Calculated properties

r²SCAN with spin–orbit coupling gives BiLaO2Te [I4mm] a r2SCAN gap with the coupling of 0.75 eV.
r²SCAN with spin–orbit coupling gives aragonite calcium carbonate [Pnma] a r2SCAN gap with the coupling of 4.90 eV.
r²SCAN with spin–orbit coupling gives LiNaTe4Y2 [P2/m] a r2SCAN gap with the coupling of 1.13 eV.
r²SCAN with spin–orbit coupling gives Ca2O6RhSb [P21/c] a r2SCAN gap with the coupling of 1.22 eV.
r²SCAN with spin–orbit coupling predicts that C4H12N14O2 [P21/c] has a r2SCAN gap with the coupling of 3.54 eV.
r²SCAN with spin–orbit coupling gives K3TiO3(NH2) [P-1] a r2SCAN gap with the coupling of 4.37 eV.
r²SCAN with spin–orbit coupling predicts that TiMnRhSi [F-43m] has a r2SCAN gap with the coupling of 0.62 eV.
r²SCAN with spin–orbit coupling predicts that AsK2SbZn2 [P-6m2] has a r2SCAN gap with the coupling of 0.00 eV.
r²SCAN with spin–orbit coupling gives AlAs3O9 [Cc] a r2SCAN gap with the coupling of 3.68 eV.
r²SCAN with spin–orbit coupling gives Ca2SiS8O28 [P21/c] a r2SCAN gap with the coupling of 6.03 eV.
r²SCAN with spin–orbit coupling gives Cl3FrTl2 [I4/mmm] a r2SCAN gap with the coupling of 3.20 eV.
r²SCAN with spin–orbit coupling gives O4Rb2TaTl [I-4] a r2SCAN gap with the coupling of 2.93 eV.